DFT results

Formula	System	Theory	Remark	Outgoing kinetic energy of the scattered xenon projectile [eV]	E_out/E_in for reflected Xe [%]	θ_out of reflected Xe w.r.t. the surface normal [°]	Scattering angle of reflected Xe relative to the incident direction [°]
clean Pt(111)	one impact of a neutral 6.8 eV Xe atom, incident at 45° from the normal, on a line that passes 1.84 Å from Pt at the top and 1.91 Å from Pt at the top, slab at 0 K	r2SCAN molecular dynamics	not checked against measurements; one trajectory, not a mean	4.01	58.9	55	81